With r²SCAN, we obtain for hydrogen interstitial close to the amorphous La2O3/amorphous SiO2 interface (2.8 Å from interface 1 in a-La2O3, coordinated by 1 La and 1 O in the +1 charge state and by 4 La in the -1 charge state) (remark: one site in one model; shallow levels aren't counted; its depth differs with its charge) a stable defect charge at EF − EV = 0, with EV that of a-La2O3 of 1 e and a charge state of lowest formation energy at the conduction band minimum of amorphous La2O3 of -1 e.